{"compound": "ordered Hg0.5Mg0.5Se", "space_group": "P3m1", "method": "r2SCAN+rVV10", "remark": "doubtful: the gap is so narrow that the bands may be crossed or inverted", "calculated band gap Eg [eV]": 0.1}